According to r2SCAN, an isolated 1.11 nm thick (111) slab of Ir (space group #225) (5 atomic layers, with 7.8 Cl atoms/nm² adsorbed in an ordered layer on the top face) has an optimized spacing between layers 1 and 2, counted from the top surface of 2.185 Å, an optimized spacing between layers 2 and 3, counted from the top surface of 2.228 Å and an optimized spacing between layers 3 and 4, counted from the top surface of 2.216 Å.